Calculated properties

InBNAs (P-6m2, no. 187), at 0.5 GPa by PBE+D3(BJ) => average volume per atom 18.4 Å3/atom
TaOSe (Cmmm, no. 65) by LDA => density of states within about 0.2 eV of the Fermi energy 0.510 states/eV per atom
Na₂Tl₃MnF₉ (Pmc2₁, no. 26) by r²SCAN => magnetization M 0.20 μB/atom
wurtzite zinc monosulfide (P6₃mc, no. 186), -2.4% biaxial strain in the (11-20) plane by HSE06@PBE => calculated direct gap E_g,dir 3.314 eV [experiment: unstrained ZnS (2H, P63mc): band gap 3.91 eV (2 K, gap at Gamma)]
BaSrHf₂O₆ (P4/mmm, no. 123), +2.25% shear strain between [001] and [110] by GGA-PBE (remark: doubtful: the result may have an error that comes from the set-up or the analysis) => m_e* 0.49 m0
In2GaP3 (P3m1) by MS2 (remark: doubtful: it includes the strain energy of another functional's geometry) => formation energy from the elements -0.25 eV/atom
Cd₃STe₂ (I4/mmm, no. 139) by GGA-PBEsol => density 6.937 g/cm³, average nearest-neighbour interatomic distance 2.778 Å, unit cell dimension a 4.110 Å, lattice parameter c 17.70 Å, mean distance between the cadmium site and the 6 closest atoms 2.927 Å
Ruddlesden–Popper Li₂SrNb₂O₇ (I4/mmm, no. 139), +2% biaxial strain in the (001) plane, other dimensions held by GGA-PBE => directional harmonic mean hole mass ⟨1/m_h*⟩⁻¹ 1.822 m0, ΔE vs. the undeformed cell 11.26 meV/atom, half-trace of the in-plane stress tensor (compression negative) 7.086 GPa
Al₂TaNbN₄O₂ (P1, no. 1), -1.6% uniaxial strain along [100] by PET-OMat-S (machine-learned potential) => average volume per atom 16.4 Å3/atom
Ba2AgO6I (Fm-3m), at 12 GPa by GGA-PBEsol => average volume per atom 13.6 Å3/atom
CoPt2NiAl4 (I4mm), -2% biaxial strain in the (001) plane by GGA-PBEsol => magnetization M 0.00 μB/atom
CdZn₃Se₂Te₂ (P-4m2, no. 115) by GGA-PBE => calculated direct gap E_g,dir 0.688 eV
double perovskite La₂CoRuO₆ by PBE+U => average volume per atom 12.7 Å3/atom
ZrO2 (Fm-3m), on the lattice of CeO2 by LDA (remark: without LO-TO splitting) => highest optical phonon frequency at Γ 427 cm^-1 [experiment: unstrained ZrO2 (monoclinic, P21/c): highest zone-centre phonon 757 cm⁻¹ (highest Raman-active mode, Raman spectroscopy)]
WMo₃S₆Se₂ (P3m1, no. 156), +3% biaxial strain in the (0001) plane by PBE+D3(BJ) => strain along the (0001) plane normal -1.094 %
TiTa₂Al₉ (Fmmm, no. 69), +1.5% biaxial strain in the (001) plane by GGA-PBEsol => longest Ti bond length in the first coordination shell 2.893 Å, strain along the (001) plane normal -0.366 %